Ti$_{2}$RhGa (No. 47) by DFT (r2SCAN) → mean density of states in a window of roughly ±0.2 eV centred on E$_{F}$ 0.915 states/eV per atom, mean Fermi velocity ⟨v$_{F}$⟩ 3.036 10⁵ m/s
δ2-molybdenum mononitride, under biaxial strain of -2.25% in the (11-20) plane, other dimensions fixed by DFT (PBE) → calculated band-gap energy 0.00 eV; vs lab value: unstrained MoN (hexagonal, ordered, P63mc): band gap = 0 eV (a metal, no gap)
HfTiZr2O8 (P-1), -1.5% biaxial strain in the (001) plane by DFT (r2SCAN) → atomic volume 11.9 Å3/atom
SrPb$_{2}$Zr$_{3}$O$_{9}$ (No. 38) by mBJ → effective mass of electrons 0.76 m_e